PBE0-D3(BJ)//ωB97X-D3(BJ) run on gas-phase dissociation Cu(nacnac)(OH2) → Cu(nacnac) + H2O, nacnac: N,N'-dimethyl-2,4-pentanediiminato (remark: not checked against measurements) finished: dissociation energy at 0 K = 0.30 eV
ωB97M-V//ωB97X-D3(BJ) run on the gas-phase dissociation TeH(NiPr2) → TeH + NiPr2 (remark: not checked against measurements) finished: dissociation energy at 0 K = 1.58 eV